Simulation summary

With r2SCAN ΔSCF, we obtain for an O atom (bonded to 2 Zr at 1.98 to 2.39 Å and 1 Ti at 1.99 Å; 2.7 Å from the defect's centre; 2.1 Å into the monoclinic ZrO2(010) from the electrode's outer plane) at Cl on N's site (in the electrode's outer plane) in a stack of stack of ZrO₂ (monoclinic, (010) orientation) between TiN(001) electrodes with its oxygen content raised by 5.5 atoms/nm² (remark: atoms' shifts narrowly missed their lab check; one small model of the interface) an O 1s CLS vs. the same atom with the defect absent of -0.23 eV.
Calculations on Re replacing Si in 4H-SiC (4H polytype, charge +1, spin 1, on the quasi-cubic site of Si, about C3v symmetry, nucleus: C with 3 Si at 1.90 to 1.91 Å and 1 Re at 1.99 Å, 1.99 Å from the atom with the most spin) with PBEsol on HSE06 geometries yield an isotropic ¹³C hyperfine coupling constant of -10.2 MHz, an axial component b of the carbon-13 hyperfine tensor (A∥ = a + 2b) of -0.85 MHz and a local spin population from Voronoi analysis of 0.071 electrons.
Calculations on the aqueous cleavage of the Si-Si bond of Si(OH)3-SiH2PH2 (a cluster model of phosphorus-doped silicon) by F⁻ (3 additional explicit water molecules, 1 M etchant, associative mechanism) with ωB97M-V/SMD//B3LYP-D4 (remark: this method missed its lab check) yield a Gibbs energy of activation at 25 °C taken as the largest increase from the reactants or any preceding minimum of 40.4 kJ mol⁻¹, a common logarithm of the transition-state theory (TST) rate per bond per second in 1 molar etchant at 25 °C of 5.7 and a log k_2 (Eyring, per bond, k_2 in M⁻¹ s⁻¹, 25 °C, infinite dilution) of 5.7.
Calculations on an antiparallel bilayer of MoGe2N4 in AbBcBbA BaAcAaB stacking (anion positions in capital letters, lowest atomic plane first) with optB86b-vdW (remark: not checked against measurements) yield a calculated electronic band gap of 0.91 eV.
With ωB97M-V/C-PCM//B3LYP-D4, we obtain for the aqueous cleavage of the Si-N bond of Si(NH2)2(OH)-NHSiH3 (a cluster model of silicon nitride) by acid hydrolysis with H3O⁺ (6 further explicit waters, etchant at 1 mol/L, associative path) (remark: this method missed its lab check; probably overstates the barrier, as another protonated group would leave first; ωB97M-V's Si-N barriers are far below those from measured etch rates) a Gibbs energy of activation at 25 °C taken as the largest increase from the reactants or any preceding minimum of 75.4 kJ mol⁻¹ and a common logarithm of the transition-state theory (TST) rate per bond per second in 1 molar etchant at 25 °C of -0.4.
Calculations on Mo grain-boundary diffusion in fcc Rh along the Σ5 (210)[001] symmetric tilt boundary with r2SCAN (remark: this method missed its lab check) yield an energy change on segregation from the lowest-energy site in bulk Rh (negative if energetically favourable) of -0.06 eV.
Calculations on a neutral Bi atom on Si's site in H-terminated Si(001)-(2×1) under −1.5% biaxial strain (2.29 nm² supercell) with rev-vdW-DF2//r2SCAN+rVV10 (remark: r2SCAN+rVV10 missed its lab check) yield an energy of the atom in the second layer relative to the ninth layer of -0.23 eV, an energy change on moving the atom from the ninth to the third layer, between dimer rows of -0.13 eV, an energy of the atom in the third layer under a dimer row relative to the ninth layer of 0.06 eV, a ΔE(9→4) between dimer rows, negative when favorable of -0.15 eV, a segregation energy to the 4th atomic layer from the 9th, under a dimer row (negative = energetically favored) of 0.18 eV and a sixth-layer segregation energy, referenced to the ninth layer, negative if favourable of 0.00 eV.
Calculations on diffusive transport of silicon along the Al(111)/TiN(111) coincidence interface (TiN terminated by Ti) (13:12 coincidence cell, rotation angle 16.1°, TiN strained by -1.7% and -1.7%) with RPBE (remark: the same calculation in r2SCAN missed its lab check; an idealized interface) yield an energy change on segregation from the lowest-energy site in bulk Al (negative if energetically favourable) of -0.50 eV.
Calculations on an ordered monolayer of the amine C18H39N (R-NH2 → RNH2*, R = octadecyl) on adsorbate-free Au(111) surface (5.49 molecules/nm², 2 per cell) with BEEF-vdW on rev-vdW-DF2 geometries (remark: not checked against measurements; without the herringbone reconstruction; not every molecule is bonded to the surface) yield an average reaction energy per adsorbate (uncoated surface and gas as reference, negative = favourable) of -1.44 eV.
Calculations on C₂H₄* → CH₂CH* + H* on the (110) surface of RuAl with non-spin-polarized r2SCAN+rVV10//rev-vdW-DF2 in VASP (remark: the same calculation in rev-vdW-DF2 missed its lab check; these minima needn't be the lowest) yield a forward reaction barrier relative to the local minimum directly before the TS of 0.255 eV and an E_a,rev from the local minimum directly following the TS of 0.576 eV.
With HSE06 on r2SCAN geometries, we obtain for a Zn atom (bonded to 5 O; 3.91 Å from the defect) at an O vacancy holding one H (charge -1; as H on metal; the missing O was bonded to 1 Ga and 3 Zn; nearest metals Ga at 1.7 Å, Zn at 1.9 Å, Zn at 2.1 Å, Zn at 2.3 Å and Ga at 3.5 Å) in amorphous Ga-Zn mixed oxide with a molar Ga-to-Zn ratio of 1:2 (remark: such values missed their lab check; a learned potential made the glass; metals trap two of the electrons, and in HSE06 such forms are almost never as stable as charge +1) a C_Q(⁶⁷Zn) of 22.7 MHz.
With r2SCAN on r2SCAN+rVV10 geometries, we obtain for a C atom (in C2H6GaO; bonded to 2 H, C and Ga) of the adsorbed product of the step O-GaEt2* + H2O → O-GaEt(OH)* + C2H6 (earlier: GaEt3 binds at O-H and loses Et as C2H6) on hydroxylated monoclinic HfO₂ (-111) facet with 2.3 terminal OH and 2.3 μ-OH groups per nm² (surface concentration Γ = 0.76 nm⁻²) (remark: the product may have lower forms) a ground-state partial charge on C from Bader analysis of -0.32 e, a C Bader charge (core-hole state, incl. hole charge) of -1.16 e and a Bader electrons gained by the adsorbate upon core-hole creation (overestimates the charge transfer) of 0.18.
With PBEsol on r2SCAN geometries, we obtain for vacancy-mediated Sb diffusion in AlNi (space group Pm-3m) (Sb substituting for Ni together with an Ni vacancy as the initial state, whose lowest-energy solute-vacancy complex places Sb on an Al site) (remark: the same calculation in r2SCAN missed its lab check; may not be converged with the cell's size; an upper bound) a diffusion activation energy at constant vacancy concentration of 1.82 eV.
With ωB97M-V/C-PCM//B3LYP-D4, we obtain for the aqueous cleavage of the Si-C bond of SiF3-CH2F (a cluster model of a low-k film, as made or after a plasma) by F⁻ (3 further explicit waters, etchant at 1 mol/L, associative path) (remark: this method missed its lab check) a Gibbs free energy of the first intermediate (adduct) relative to the separated reactants at 25 °C of -37.6 kJ mol⁻¹, a relative free energy of TS2 at 25 °C (Si-O bond formation, separated reactants taken as zero) of -23.9 kJ mol⁻¹, a relative free energy at 25 °C of the adduct formed as the second intermediate, with the sum of the isolated reactants set to zero of -31.5 kJ mol⁻¹, a third-transition-state Gibbs energy measured from the separated reactants, for breaking of the Si-C bond and transfer of H, 25 °C of 77.1 kJ mol⁻¹ and a ΔG_PC relative to isolated reactants (T = 25 °C) of -148.6 kJ mol⁻¹.
Calculations on the entrance-channel complex of the gas-phase MoHCl₄ + BH₃ → MoH₂Cl₃ + BH₂Cl exchange reaction (doublet state) with ωB97X-V yield an internuclear distance R(Mo–B) of the additional bond between the two reactant fragments of 2.43 angstrom, a Mayer bond order (MBO) of the additional Mo–B bond linking the reactants of 0.45, an internuclear distance R(H–B) of the additional bond between the two reactant fragments of 1.35 angstrom, a Mayer bond order (MBO) of the additional H–B bond linking the reactants of 0.39, a total Hirshfeld charge of the reactant 1 fragment of 0.19 e and a total spin population on the atoms of the first reactant of 0.99.
With r2SCAN, we obtain for an O atom (bonded to 2 In and 1 Zn; 3.02 Å from the defect) at an O vacancy holding one H (charge +1; as H on metal; the missing O was bonded to 1 In and 2 Ga; nearest metals Ga at 1.9 Å, In at 2.1 Å, Ga at 2.4 Å, Zn at 2.8 Å and In at 3.6 Å) in amorphous In-Ga-Zn oxide (In:Ga:Zn = 1:2:1) (remark: such values missed their lab check; a learned potential made the glass) a ¹⁷O QCC (C_Q) of 6.01 MHz and a quadrupolar asymmetry parameter η_Q of 0.69.